## BiMgTeO₆ [P3̄1c, trigonal]
r²SCAN results
unscreened Drude ħω_p: 2.62 eV
unscreened plasma energy (minimum over polarisation directions): 2.39 eV
lowest volume plasmon energy E_p: 18.12 eV
onset of interband transitions: 1.07 eV
solar absorptivity of the opaque material: 77 %
T_lum (film thickness 10 nm): 74 %

## YMgPt2 [P4/mmm]
r²SCAN results
450 nm reflectance: 55 %
550 nm reflectance: 66 %
633 nm reflectance: 70 %
650 nm reflectance: 70 %

## CH7N3O4S [P21/c]
r²SCAN+rVV10 results
hole eff. mass (a direction): 7.0 mₑ
hole effective mass along [010]: 26 mₑ

## intermetallic V₄WFe [P4/mmm, tetragonal]
r²SCAN results
V 3d PDOS per atom integrated over occupied states: 4.0
centroid of the occupied V 3d PDOS (E_F = 0): -1.57 eV
W 5d PDOS per atom integrated over occupied states: 5.1
centroid of the occupied W 5d PDOS (E_F = 0): -2.29 eV
Fe 3d PDOS per atom integrated over occupied states: 6.8
centroid of the occupied Fe 3d PDOS (E_F = 0): -2.59 eV

## magnesium manganese titanium sulfide Mg₂MnTi₂S₆ [C2/m, monoclinic]
r²SCAN results
absolute value of eQV_zz/h at the manganese nucleus: 16.5 MHz
highest ν_NQR(Mn): 4.89 MHz
V_zz(Ti): -2.76 ×10²¹ V/m²
Ti quadrupolar asymmetry parameter η_Q: 0.94
absolute value of eQV_zz/h at the titanium nucleus: 16.5 MHz
highest ν_NQR(Ti): 3.20 MHz

## BeSiSb₂ [I4̄2d, tetragonal]
r²SCAN+rVV10 results
pressure derivative of the band gap: -29.7 meV/GPa
calculated derivative of the band gap with respect to ln V: 1.91 eV
calculated volume deformation potential of the minimum direct band gap: 1.87 eV
bulk modulus (K): 64.3 GPa

## intermetallic Ca₂NiPd₃ [R3̄m, rhombohedral]
r²SCAN results
average Bader volume of Ca: 13.2 Å3
average Bader volume of Ni: 16.1 Å3
average Bader volume of Pd: 21.5 Å3

## cerium protactinium oxide CePaO₄ [R3̄m, rhombohedral]
HSE results
calculated minimum direct energy gap: 2.20 eV